First-principles data

monoclinic Pb<sub>2</sub>ZrRuO<sub>6</sub> in C2/m by MS2 → DOS within ~0.2 eV of E<sub>F</sub> 0.271 states/eV per atom, DOS spin polarization near E<sub>F</sub> -99.91 %, largest on-site spin moment 1.390 μ_B
hexagonal CaCuP in P6<sub>3</sub>/mmc, under biaxial strain of +0.75% in the (0001) plane by GGA-PBE → DOS within ~0.2 eV of E<sub>F</sub> 0.068 states/eV per atom
rhombohedral CuZnSn<sub>2</sub>O<sub>6</sub> in R3 by PBEsol+D3(BJ) → DOS within ~0.2 eV of E<sub>F</sub> 0.443 states/eV per atom, DOS spin polarization near E<sub>F</sub> -99.49 %, largest on-site spin moment 0.614 μ_B
hcp Pt in P63/mmc by LDA → DOS within ~0.2 eV of E<sub>F</sub> 1.866 states/eV per atom
hexagonal Pt<sub>6</sub>Ge<sub>2</sub>Si in P-6 by GGA-PBEsol → DOS within ~0.2 eV of E<sub>F</sub> 0.200 states/eV per atom, G<sub>H</sub> 39.89 GPa, E<sub>Hill</sub> 112.7 GPa, C<sub>11</sub> 254.4 GPa, C<sub>12</sub> 206.3 GPa, C<sub>13</sub> 196.5 GPa
tetragonal AgIn in P4/mmm by GGA-PBE → DOS within ~0.2 eV of E<sub>F</sub> 0.361 states/eV per atom, average Fermi velocity 11.75 10⁵ m/s
ThSbTe in P4/nmm by GGA-PBEsol → DOS within ~0.2 eV of E<sub>F</sub> 0.491 states/eV per atom, G<sub>H</sub> 34.78 GPa, E<sub>Hill</sub> 90.89 GPa, C<sub>11</sub> 112.4 GPa, C<sub>12</sub> 75.54 GPa, C<sub>13</sub> 51.22 GPa
CoPtAl2 in P4/mmm, on the lattice of CoNiAl2 by GGA-PBE → DOS within ~0.2 eV of E<sub>F</sub> 0.342 states/eV per atom, average Fermi velocity 5.703 10⁵ m/s, DOS spin polarization near E<sub>F</sub> 8.48 %, largest on-site spin moment 0.796 μ_B
B2 MgSc in Pm-3m, -1.6% uniaxial strain along [110] by GGA-PBEsol → DOS within ~0.2 eV of E<sub>F</sub> 1.233 states/eV per atom, average Fermi velocity 3.089 10⁵ m/s, E<sub>strained</sub> − E<sub>unstrained</sub> 1.303 meV atom⁻¹, uniaxial normal stress (compression negative) -1.076 GPa
L12 NbRu<sub>3</sub>, at 7.5 gigapascals by GGA-PBE → DOS within ~0.2 eV of E<sub>F</sub> 1.045 states/eV per atom, average Fermi velocity 5.175 10⁵ m/s
rhombohedral CdGePAs in R3m by GGA-PBEsol → DOS within ~0.2 eV of E<sub>F</sub> 0.353 states/eV per atom
MoNbN in P3m1 by GGA-PBE → DOS within ~0.2 eV of E<sub>F</sub> 0.623 states/eV per atom, average Fermi velocity 5.446 10⁵ m/s
tetragonal LaAgSb<sub>2</sub> in P4/nmm by r²SCAN (remark: doubtful) → DOS within ~0.2 eV of E<sub>F</sub> 0.200 states/eV per atom
orthorhombic MoNb<sub>2</sub>N<sub>3</sub> in Immm by GGA-PBEsol → DOS within ~0.2 eV of E<sub>F</sub> 0.580 states/eV per atom
monoclinic Hf<sub>2</sub>ZrSe<sub>3</sub>Te<sub>3</sub> in Cm, uniaxial strain ε = +2% along [010] by r²SCAN+rVV10 → DOS within ~0.2 eV of E<sub>F</sub> 0.100 states/eV per atom
rhombohedral Cu<sub>2</sub>Al<sub>3</sub> in R-3m by LAK → DOS within ~0.2 eV of E<sub>F</sub> 0.278 states/eV per atom